DFT results

MoO2Cl2 adsorbed on F/TiN(111) (1 ML, adsorbed at the next-layer N sites) (0.93 nm² cell) was studied in transition-state theory on r2SCAN+rVV10 (remark: not checked against measurements; includes a rearrangement of the surface), where its Arrhenius activation energy of molecular desorption (250 °C) equals 0.65 eV, its log10 of the prefactor of molecular desorption in s⁻¹ (250 °C) equals 17.6, its log10 of the rate constant of molecular desorption in s⁻¹ (150 °C) equals 9.9, its log10 of the rate constant of molecular desorption in s⁻¹ (250 °C) equals 11.4, its log10 of the rate constant of molecular desorption in s⁻¹ (350 °C) equals 12.4 and its log10 of the rate constant of molecular desorption in s⁻¹ (450 °C) equals 13.1.
Within transition-state theory on ωB97M-V//r2SCAN+rVV10, H2 adsorbed on amorphous HfO2 with 6.7 OH per nm², carrying the product of Ru(tmm)(CO)3 → Ru(tmm)(CO)2* + CO (1.19 nm² cell) (remark: not checked against measurements; one patch of a glass that a learned potential made) is found to have a Arrhenius activation energy of molecular desorption (250 °C) of 0.08 eV, a log10 of the rate constant of molecular desorption in s⁻¹ (150 °C) of 12.0, a log10 of the rate constant of molecular desorption in s⁻¹ (250 °C) of 12.2, a log10 of the rate constant of molecular desorption in s⁻¹ (350 °C) of 12.4 and a log10 of the rate constant of molecular desorption in s⁻¹ (450 °C) of 12.4.
Mo(C6H6)2 adsorbed on clean c-TaN(100), distorted (1.54 nm² cell) was studied in transition-state theory on r2SCAN+rVV10 (remark: not checked against measurements; a lower, reacted state exists; a structure isn't fully relaxed; the ideal slab's distortion is peculiar to this cell), where its Arrhenius activation energy of molecular desorption (250 °C) equals 1.12 eV, its log10 of the prefactor of molecular desorption in s⁻¹ (250 °C) equals 16.6, its log10 of the rate constant of molecular desorption in s⁻¹ (150 °C) equals 3.2, its log10 of the rate constant of molecular desorption in s⁻¹ (250 °C) equals 5.8, its log10 of the rate constant of molecular desorption in s⁻¹ (350 °C) equals 7.5 and its log10 of the rate constant of molecular desorption in s⁻¹ (450 °C) equals 8.7.
MoCl5 adsorbed on a full inhibitor layer of (dimethylamino)trimethylsilane (bound by SiMe3(NMe2) + H* → SiC3H9* + C2H7N; 2.7 per nm²), less one molecule per cell, on amorphous MoO3 with an OH density of 4.1 nm⁻², as a model of native Mo oxide (1.46 nm² cell) was studied in transition-state theory on r2SCAN+rVV10 (remark: not checked against measurements; one patch of a glass that a learned potential made; with estimated vibrations), where its Arrhenius activation energy of molecular desorption (400 °C) equals 1.05 eV, its log10 of the prefactor of molecular desorption in s⁻¹ (400 °C) equals 17.4, its log10 of the rate constant of molecular desorption in s⁻¹ (250 °C) equals 7.3, its log10 of the rate constant of molecular desorption in s⁻¹ (400 °C) equals 9.5 and its log10 of the rate constant of molecular desorption in s⁻¹ (550 °C) equals 11.0.
Tetrakis(dimethylamido)hafnium adsorbed on a full inhibitor layer of aniline (bound by aniline → C6H6N* + ½ H2; 3.0 per nm²), less one molecule per cell, on Rh (111), bare (0.99 nm² cell) was studied in transition-state theory on rev-vdW-DF2//r2SCAN+rVV10 (remark: not checked against measurements; its electronic state is in doubt; r2SCAN+rVV10's magnetism here may be an artefact; with estimated vibrations), where its Arrhenius activation energy of molecular desorption (250 °C) equals 1.20 eV, its log10 of the rate constant of molecular desorption in s⁻¹ (150 °C) equals 9.4 and its log10 of the rate constant of molecular desorption in s⁻¹ (250 °C) equals 12.2.
Within transition-state theory on optB88-vdW//r2SCAN+rVV10, dicarbonyl(cyclopentadienyl)cobalt adsorbed on a full inhibitor layer of acetic acid (bound by AcOH → C2H3O2* + ½ H2; 6.7 per nm²), less one molecule per cell, on Cu (111), bare (1.48 nm² cell) (remark: not checked against measurements; with estimated vibrations) is found to have a Arrhenius activation energy of molecular desorption (250 °C) of 0.67 eV, a log10 of the rate constant of molecular desorption in s⁻¹ (150 °C) of 9.2, a log10 of the rate constant of molecular desorption in s⁻¹ (250 °C) of 10.7 and a log10 of the rate constant of molecular desorption in s⁻¹ (350 °C) of 11.8.
Within transition-state theory on optB88-vdW//r2SCAN+rVV10, tricarbonyl(1,3-cyclohexadiene)ruthenium adsorbed on amorphous WO3 with 4.1 OH per nm² (a model of tungsten's native oxide) (1.46 nm² cell) (remark: not checked against measurements; one patch of a glass that a learned potential made) is found to have a Arrhenius activation energy of molecular desorption (250 °C) of 0.78 eV, a log10 of the rate constant of molecular desorption in s⁻¹ (150 °C) of 8.5, a log10 of the rate constant of molecular desorption in s⁻¹ (250 °C) of 10.3, a log10 of the rate constant of molecular desorption in s⁻¹ (350 °C) of 11.5 and a log10 of the rate constant of molecular desorption in s⁻¹ (450 °C) of 12.3.
Within transition-state theory on r2SCAN+rVV10, MoO2Cl2 adsorbed on a full inhibitor layer of (dimethylamino)dimethyl(octyl)silane (bound by SiMe2(nOct)(NMe2) → SiC12H28N* + ½ H2; 2.6 per nm²) on bare Mo(110) (1.54 nm² cell) (remark: not checked against measurements; the adsorbed precursor is ionized, so this holds only at about one per cell; with estimated vibrations) is found to have a Arrhenius activation energy of molecular desorption (400 °C) of 1.23 eV, a log10 of the prefactor of molecular desorption in s⁻¹ (400 °C) of 16.4, a log10 of the rate constant of molecular desorption in s⁻¹ (250 °C) of 4.5, a log10 of the rate constant of molecular desorption in s⁻¹ (400 °C) of 7.2 and a log10 of the rate constant of molecular desorption in s⁻¹ (550 °C) of 8.9.
RuO4 adsorbed on a full inhibitor layer of (dimethylamino)dimethyl(octyl)silane (bound by SiMe2(nOct)(NMe2) → SiC12H28N* + ½ H2; 1.9 per nm²) on bare Ru(0001) (1.57 nm² cell) was studied in transition-state theory on optB88-vdW//r2SCAN+rVV10 (remark: not checked against measurements; the adsorbed precursor is ionized, so this holds only at about one per cell; the inhibitors move aside, over an unknown barrier; with estimated vibrations), where its Arrhenius activation energy of molecular desorption (250 °C) equals 1.25 eV, its log10 of the rate constant of molecular desorption in s⁻¹ (150 °C) equals 0.5, its log10 of the rate constant of molecular desorption in s⁻¹ (250 °C) equals 3.4 and its log10 of the rate constant of molecular desorption in s⁻¹ (350 °C) equals 5.3.
MoO2Cl2 adsorbed on a full inhibitor layer of phenylphosphonic acid (bound by PhPO3H2 + OH* → PC6H6O3* + H2O; 3.4 per nm²) on OH-terminated amorphous SiO2 (4.1 OH nm⁻²) (1.45 nm² cell) was studied in transition-state theory on optB88-vdW//r2SCAN+rVV10 (remark: not checked against measurements; one patch of a glass that a learned potential made; the slab has a lower form; with estimated vibrations), where its Arrhenius activation energy of molecular desorption (400 °C) equals 1.07 eV, its log10 of the rate constant of molecular desorption in s⁻¹ (250 °C) equals 7.6, its log10 of the rate constant of molecular desorption in s⁻¹ (400 °C) equals 9.9 and its log10 of the rate constant of molecular desorption in s⁻¹ (550 °C) equals 11.4.
RuO4 adsorbed on Ge(100)-(2×1) with two H per dimer, one on each dimer atom (1.28 nm² cell) was studied in transition-state theory on optB88-vdW//r2SCAN+rVV10 (remark: not checked against measurements; an electron probably moves on adsorption), where its Arrhenius activation energy of molecular desorption (250 °C) equals 0.55 eV, its log10 of the rate constant of molecular desorption in s⁻¹ (150 °C) equals 8.6, its log10 of the rate constant of molecular desorption in s⁻¹ (250 °C) equals 9.9, its log10 of the rate constant of molecular desorption in s⁻¹ (350 °C) equals 10.8 and its log10 of the rate constant of molecular desorption in s⁻¹ (450 °C) equals 11.3.
Within transition-state theory on optB88-vdW//r2SCAN+rVV10, MoCl5 adsorbed on a full inhibitor layer of (dimethylamino)trimethylsilane (bound by SiMe3(NMe2) + H* → SiC3H9* + C2H7N; 3.3 per nm²) on Si0.5Ge0.5(100) with OH on each dimer's Si and H on its Ge, on alternate sides of the row (1.22 nm² cell) (remark: not checked against measurements; one random arrangement of the alloy; with estimated vibrations) is found to have a Arrhenius activation energy of molecular desorption (400 °C) of 0.75 eV, a log10 of the rate constant of molecular desorption in s⁻¹ (250 °C) of 9.3, a log10 of the rate constant of molecular desorption in s⁻¹ (400 °C) of 10.9 and a log10 of the rate constant of molecular desorption in s⁻¹ (550 °C) of 11.9.